Simulation summary

## low-density amorphous InGaZnO₄ (4.75 g/cm³), H atom (neighbours Zn at 1.75 Å (which has 3 O), Zn at 1.76 Å (3 O), In at 2.33 Å (6 O); nearest O at 2.69 and 2.70 Å) at an O vacancy holding one H (charge 0; as H on metal; the missing O was bonded to 1 In and 3 Zn; nearest metals Zn at 1.8 Å, Zn at 1.9 Å, In at 2.1 Å, Zn at 2.3 Å and Zn at 3.4 Å)
LAK on r2SCAN geometries results
remark: a learned potential made the glass; this form is never the stable one in HSE06
atomic s spin population ρs in the PAW sphere: 0.003 electrons

## amorphous In-Ga-Zn-O (In:Ga:Zn = 3:1:1), H atom (neighbours Zn at 1.75 Å (which has 3 O), In at 1.85 Å (3 O); nearest O at 2.27 and 2.63 Å) at an O vacancy with one H 2.2 Å away (charge 0; as H on metal; the missing O was bonded to 2 In and 1 Ga; the metals nearest to the vacant site are In at 1.7 Å, Ga at 1.9 Å, In at 2.9 Å, Zn at 3.2 Å and In at 3.4 Å)
r2SCAN results
remark: a learned potential made the glass; it may ionize in a larger cell; this form is never the stable one in HSE06
atomic s spin population ρs in the PAW sphere: 0.065 electrons